{"compound": "Y6Rh2AlIn5Ge4", "space_group": "Amm2", "method": "PET-OMAD-S (machine-learned potential)", "compression modulus [GPa]": 84}
{"compound": "Al3GaSbAs3", "space_group": "R3m", "method": "DFT (PBEsol)", "compression modulus [GPa]": 66}